First-principles data

Crystal  Symmetry  System  Functional  Remark  Result
Hf4Ti2Al3C3  C2/c  neutral C vacancy (site 1 of 2), 24-atom cell  r2SCAN  -  mean outward displacement of first-shell atoms from the defect site 0.066 Å; maximum host-atom displacement Δr_max 0.104 Å
hexagonal K₃AgF₄  P6₃/mmc  -  PET-MAD-S 1.6 (machine-learned potential)  -  G_Hill 17.61 GPa; E_Hill 46.17 GPa; elastic modulus C11 58.59 GPa; elastic modulus C12 32.34 GPa; elastic modulus C13 27.08 GPa; elastic modulus C33 77.81 GPa
orthorhombic WTiO₄  P2₁2₁2  (100) surface plane, slab thickness = 4.6 Å  r2SCAN  -  ionization potential (IP) 5.69 eV
ordered GeS₁.₅Te₀.₂₅Se₀.₂₅  -  two-dimensional structure  PBEsol  doubtful  mixing enthalpy ΔH_mix with respect to Ge₂S₃Se and Ge₂S₃Te in the same 2D structure -0.561 meV atom⁻¹
orthorhombic Hf₂Zr₂NbN₅  Imm2  (010) surface plane, slab thickness = 4.5 Å  r2SCAN  -  surface energy per unit area 1.51 J m⁻²
Ta₄PtNi  -  (101)-cut slab, thickness ~8 Å, Co replacing the outermost Ni atoms  HSE06  -  electron work function 4.36 eV
In4Ga4P3As5  P3m1  neutral In-on-As antisite (site 3 of 5), 48-atom cell  HSE06  doubtful: the moment doesn't fit the electron count, so bands are partly filled on this k-mesh  calculated electronic gap between occupied and empty levels 0.000 eV; net spin magnetization integrated over the cell 1 Bohr magnetons; maximum local spin moment 0.160 Bohr magnetons
tetragonal Sr₂IrNiO₆  I4/m  -  PBEsol  doubtful: the moment doesn't fit the electron count, so bands are partly filled on this k-mesh  density of states within about 0.4 eV of the Fermi energy 0.534 states/eV per atom; near-E_F spin polarization -0.98 %; maximum local spin moment 1.668 Bohr magnetons
tetragonal Na₃GaI₄  I4/mmm  (100) surface plane, slab thickness = 12.8 Å  PBEsol  -  surface energy per unit area 0.12 J m⁻²
monoclinic YPd₄Zn₈  C2/m  Mg-on-Zn substitution (12-fold site), 1 in every 16 substituted  PBEsol  -  energy of substitution -0.01 eV
RbNaTlBi  R3m  (11-20) surface, 7.9 Å film  HSE06  -  calculated smallest valence-to-conduction band gap at the same k-point 0.748 eV
trigonal Mg₃Pd₄In₂  P-3m1  Ga-on-In substitution, 1 in every 8 substituted  HSE06  -  energy of substitution -0.06 eV
orthorhombic NbRh  Pmma  Cr-on-Nb substitution (site 1 of 2), 1 in every 12 substituted  r2SCAN  -  density of states within about 0.4 eV of the Fermi energy 0.834 states/eV per atom; near-E_F spin polarization -0.92 %; net spin magnetization integrated over the cell 2.704 Bohr magnetons; maximum local spin moment 3.120 Bohr magnetons
Cd7ZnSe8  Cm  As substituting for Se (site 1 of 8), 1 in 16  r2SCAN  -  calculated width of the largest electronic gap close to E_F 0.882 eV; calculated electronic gap between occupied and empty levels 0.000 eV
orthorhombic ordered Cs₀.₅Rb₀.₅S  Imm2  -  r2SCAN  -  cell volume per atom 40.5 Å^3/atom
monoclinic Sc₃Au₂Ga₄  C2/m  (001) surface plane, slab thickness = 21.9 Å  r2SCAN+SOC  doubtful: it includes the strain energy of another functional's geometry  surface energy per unit area 1.14 J m⁻²